{"formula": "Cr3Fe2Mo", "sg": "Amm2", "xc": "DFT (r2SCAN)", "remark": "doubtful", "density of states within about 0.4 eV of the Fermi level [states/eV per atom]": 0.651, "spin polarisation near the Fermi level [%]": -10.60, "largest spin moment on one atom [μB]": 2.713}
{"formula": "Sc4TaPN4", "sg": "Immm", "xc": "DFT (r2SCAN)", "density of states within about 0.4 eV of the Fermi level [states/eV per atom]": 0.201, "energy of mixing from Sc4TaN5 and Sc4TaP5 in the Immm structure [meV/atom]": 182.3}
{"formula": "Cu2In", "sg": "Fd-3m", "case": "cadmium dopant on an indium site (Cd_In), 1 in 8", "xc": "DFT-PBEsol", "remark": "doubtful", "density of states within about 0.4 eV of the Fermi level [states/eV per atom]": 0.331}
{"formula": "PdS6Ta2", "sg": "C2/m", "case": "selenium dopant on a sulfur site (Se_S) (site 2 of 3), 1 in 18", "xc": "optB88-vdW", "density of states within about 0.4 eV of the Fermi level [states/eV per atom]": 0.123}
{"formula": "AuCuO2", "sg": "P21/m", "xc": "DFT (LDA)", "density of states within about 0.4 eV of the Fermi level [states/eV per atom]": 0.467}
{"formula": "RuTaV2", "sg": "F-43m", "case": "neutral tantalum vacancy (Vac_Ta), 32-atom cell", "xc": "hybrid DFT (HSE06)", "density of states within about 0.4 eV of the Fermi level [states/eV per atom]": 0.600}
{"formula": "CuAl2-type iron distannide", "xc": "optPBE-vdW", "remark": "not the ground state", "density of states within about 0.4 eV of the Fermi level [states/eV per atom]": 0.665, "spin polarisation near the Fermi level [%]": -26.98, "largest spin moment on one atom [μB]": 1.805, "experiment": "ordered moment = 1.64 μB (C16 (CuAl2 type), for Fe, 5 K)"}
{"formula": "BiCuGeY2", "sg": "P63/mmc", "case": "tantalum dopant on an yttrium site (Ta_Y), 1 in 12", "xc": "DFT-PBEsol", "density of states within about 0.4 eV of the Fermi level [states/eV per atom]": 0.360}